Simulation summary

1. the reaction Ru(acac)3* → Ru(acac)2* + acac* on Ru(0001) precovered with 3.8 NH per nm², 1.59 nm² cell, acac: acetylacetonate: harmonic transition-state theory on optB88-vdW//rev-vdW-DF2 (remark: the same calculation in rev-vdW-DF2 missed its lab check on clean surfaces' barriers; the barrier may be too high, as the path starts above the reactants' lowest state; any barrier to entering the layer is left out; DFT didn't follow the whole path; may be too fast, as any rise to the separated fragments isn't counted) log10 of the reactive sticking coefficient at 300 °C, neglecting site blocking by the layer 0.0
2. MoO2Br2* dissociation to MoO2Br* + Br* on NH/Mo(110) with 10.7 NH species/nm², 1.12 nm² cell: harmonic transition-state theory on optB88-vdW//rev-vdW-DF2 (remark: the same calculation in rev-vdW-DF2 missed its lab check on clean surfaces' barriers; the barrier may be far too high, as the path may not begin at the reactant's lowest pose; the saddle has no imaginary mode on a rigid slab; the layer rearranges into a higher form than its reference, and a lower one may exist; may be too fast, as any rise to the separated fragments isn't counted) log10 of the reactive sticking coefficient at 300 °C, neglecting site blocking by the layer 0.0